DFT results

formula & space group & case & method & remark & surface energy [J/m^2] \\
\hline
Ti4CuBi2 & I4/mcm & (101) surface, 4.4 Å film & LDA & doubtful: it includes the strain energy of another functional's geometry & 1.51 \\
Hf₄CuGa & P4/mcc, tetragonal & (1 0 1) surface plane, 8.1 Å slab & HSE06 & doubtful: it includes the strain energy of another functional's geometry & 1.85 \\
MnFe₂Ni & P3m1, trigonal & (112̄0) surface plane, 4.9 Å slab & HSE06 & doubtful: it includes the strain energy of another functional's geometry & 1.34 \\
Pb3SSe2 & C2/c & (010) surface, 19.2 Å film & SevenNet-l3i5 (machine-learned potential) & - & 0.32 \\
Pb₃SeTe₂ & C2/c, monoclinic & (0 1 0) surface plane, 6.7 Å slab & PBEsol & - & 0.53 \\
Cs₂TeI₄ & I4/mmm, tetragonal & (1 0 1) surface plane, 19.3 Å slab & PBEsol+D3(BJ) & doubtful: it includes the strain energy of another functional's geometry & 0.15 \\
MgPd₂As & Pnma, orthorhombic & (0 0 1) surface plane, 8.4 Å slab & HSEsol & doubtful: it includes the strain energy of another functional's geometry & 1.15 \\
Y₂RhAl₄Ge₂ & I4/mmm, tetragonal & (1 0 1) surface plane, 8.1 Å slab & r²SCAN & - & 1.44 \\
BaZnCl₄ & Pbcn, orthorhombic & (0 0 1) surface plane, 6.8 Å slab & PET-OMat-S+D3(BJ) (machine-learned potential) & - & 0.25 \\
LaNiAs₂ & P4/nmm, tetragonal & (1 0 0) surface plane, 5.9 Å slab & HSE12 & doubtful: it includes the strain energy of another functional's geometry & 1.04 \\
Ni₆SiS₂ & I4mm, tetragonal & (1 0 0) surface plane, 5.2 Å slab & r2SCAN+rVV10 & - & 1.78 \\
Zn₂ZrGe₂ & Cmcm, orthorhombic & (1 0 0) surface plane, 7.6 Å slab & SG4 & doubtful: it includes the strain energy of another functional's geometry & 1.47 \\
Ta₃MnRu₂ & P4/mmm, tetragonal & (1 1 0) surface plane, 6.4 Å slab & MACE-MPA-0 (machine-learned potential) & - & 2.16 \\
LaYSbO2 & I4mm & (100) surface, 7.8 Å film & HSE12 & doubtful: it includes the strain energy of another functional's geometry & 0.86 \\
UMn₄P₂ & P4₂/mnm, tetragonal & (0 0 1) surface plane, 7.1 Å slab & r²SCAN & doubtful: it includes the strain energy of another functional's geometry & 1.47 \\
LaIr₂GeSi & I4mm, tetragonal & (1 0 0) surface plane, 8.3 Å slab & PBEsol & - & 1.75 \\
SrS₃ & P4̄2₁m, tetragonal & (1 0 0) surface plane, 6.7 Å slab & PET-MAD-S 1.6 (machine-learned potential) & - & 0.33 \\
LaScRhSi2 & I-4m2 & (100) surface, 8.3 Å film & vdW-DF & doubtful: it includes the strain energy of another functional's geometry & 1.58 \\
MgCu2SiS2Se2 & Fmm2 & (110) surface, 11.0 Å film & PET-OMat-S (machine-learned potential) & - & 0.58 \\
HfRuSb & F-43m & (110) surface, 17.7 Å film & LDA & doubtful: it includes the strain energy of another functional's geometry & 1.71 \\
LaSc₂Al₂ & P4/mbm, tetragonal & (1 0 0) surface plane, 12.8 Å slab & HISS+SOC & doubtful: it includes the strain energy of another functional's geometry & 1.43 \\
Ag₂Al₇ & P3̄1m, trigonal & (112̄0) surface plane, 10.2 Å slab & LDA & doubtful: it includes the strain energy of another functional's geometry & 1.07 \\
Ba₂Rh & P3̄m1, trigonal & (112̄0) surface plane, 6.6 Å slab & PET-MAD-S 1.6 (machine-learned potential) & - & 0.43 \\
TiMo₆ & Fmmm, orthorhombic & (1 0 0) surface plane, 7.8 Å slab & r2SCAN+SOC & doubtful: it includes the strain energy of another functional's geometry & 3.28 \\